First-principles data

At the r2SCAN+rVV10 level, a freestanding ZrO2 membrane with (001) faces and 6 cation layers, derived from the polar oIII polymorph (Pca2_1) (P_s along c, 1 × (OH⁻ on the + face, H⁺ on the − face) adsorbed per cell of area 27 Å²) (remark: not checked against measurements) shows a specific surface energy (mean of both faces, relative to the crystal and free H2O at 0 K) of 1.41 J/m², a relative energy ΔE taking the bulk m-phase (P21/c) and isolated H2O at 0 K as zero of 427.4 meV per cation and a bulk energy difference ΔE, parent phase minus monoclinic (P21/c) phase of 34.8 meV per cation.